Within RPBE//rev-vdW-DF2, ring cleavage of surface-bound cyclo[C(CH₂CH₃)(O)CHCCHCHCH] to give the open-chain species CH₃CH₂C(O)CHCCHCHCH* on Ru(0001) is found to have an E_TS − E_IS, with the adsorbed reactant as initial state of 0.96 eV. Within rev-vdW-DF2, the reaction Mo((CH3)3CN)2(N(CH3)2)2* → Mo(CH3C(CH2)(CH3)N)((CH3)3CN)(N(CH3)2)2* + H* on Mo(110) precovered with 3.4 N(CH3)2 per nm² (1.75 nm² cell) (remark: this method missed its lab check on clean surfaces' barriers; the layer rearranges into a higher form than its reference, and a lower one may exist) is found to have an E_TS − E_IS, with the adsorbed reactant as initial state of 0.85 eV and an energy of the activated complex relative to the reactant in the gas phase of 0.32 eV.